Calculated properties

Formula, Space group, Case, Method, Remark, "E_rel (reference: Pmm2 ordering, 60% unlike pairs) [meV/atom]"
B4 Co1 Fe1 Ni2, #25, Pmm2 order with 20% unlike pairs, LDA, doubtful: it includes the strain energy of another functional's geometry, 3.143